Computed values

gaseous Pt(CO)3(py)⁻, doublet, in loosely held pieces, anion of: tricarbonyl(pyridine)platinum / ωB97X-D3(BJ) / Pt partial atomic charge (Hirshfeld) -0.04 e / Hirshfeld spin population on the Pt atom 0.19
gaseous Pt(CO)2(thf), name: dicarbonyl(tetrahydrofuran)platinum / ωB97X-D3(BJ) / Pt partial atomic charge (Hirshfeld) 0.05 e / minimum Hirshfeld fragment charge of one carbonyl ligand -0.08 e / most positive Hirshfeld fragment charge of any coordinated CO -0.06 e / Hirshfeld charge of the coordinated thf 0.09 e
gaseous Pt(vtms)(CO)2⁻, doublet, anion of: dicarbonyl(vinyltrimethylsilane)platinum / ωB97X-D3(BJ) / Pt partial atomic charge (Hirshfeld) 0.11 e / Hirshfeld charge on the vinyltrimethylsilane ligand -0.50 e / Hirshfeld charge per carbonyl ligand -0.30 e / Hirshfeld spin population on the Pt atom 0.20 / Hirshfeld spin population on the vinyltrimethylsilane ligand 0.14 / spin population of each coordinated CO from Hirshfeld analysis 0.32
gaseous Pt(OH)(hfac)⁻, doublet, anion of: (hexafluoroacetylacetonato)(hydroxo)platinum / ωB97X-D3(BJ) / Pt partial atomic charge (Hirshfeld) 0.04 e / charge on the hydroxy group from Hirshfeld population analysis -0.39 e / Hirshfeld charge on the hexafluoroacetylacetonato ligand -0.66 e / Hirshfeld spin population on the Pt atom 0.83 / spin population (Hirshfeld) of the hydroxido ligand 0.08 / Hirshfeld spin population on the hexafluoroacetylacetonato ligand 0.09